Calculated properties

monoclinic ZrO2, Os substituting for Zr, charge -3, spin 1/2, about C1 symmetry, nucleus: Zr with 7 O at 2.05 to 2.36 Å, 3.65 Å from the atom with the most spin by DD-PBE0 on HSE06 geometries (remark: hardly checked against measurements for such a metal; this charge is never the stable one; the isotropic part is numerically unsure by about 3 MHz; the isotropic part lacks core polarization) -> ⁹¹Zr Fermi contact term A_iso -5.36 MHz
HfZrO4 (No. 7), Mn substituting for Hf, polar orthorhombic phase, Hf and Zr in alternate (001) planes, charge 0, spin 3/2, about C1 symmetry, nucleus: Zr with 7 O at 2.03 to 2.31 Å, 3.38 Å from the atom with the most spin by PBEsol on HSE06 geometries (remark: hardly checked against measurements for such a metal; the isotropic part is numerically unsure by about 3 MHz; the isotropic part lacks core polarization) -> ⁹¹Zr Fermi contact term A_iso -3.71 MHz